Simulation summary

Calculations on Ga$_4$HgAs$_4$S (R3m) with G0W0 from r2SCAN (with r2SCAN's spin-orbit coupling added) yield a computed G0W0+SOC direct band gap of 1.00 eV and a computed energy of the minimum direct gap above E$_g$ in G₀W₀ with SO coupling of 0.00 eV. With r²SCAN, we obtain for V$_3$TiC (Pnma) a volume per atom of 12.0 Å³/atom. Calculations on Al$_2$CaAs$_2$ (R$\bar{3}$m) with r2SCANh yield a computed min. direct gap of 1.88 eV, a density of 3.49 g cm⁻³ and an energy above the convex hull of competing phases of 31 meV atom⁻¹. With the RPA on formation and cohesion (on r2SCAN's orbitals), we obtain for Hg2InBi5 (Cm) a formation energy E$_f$ at the RPA level of 0.08 eV/atom and a cohesive energy E$_{coh}$ from ACFDT-RPA of 1.90 eV/atom.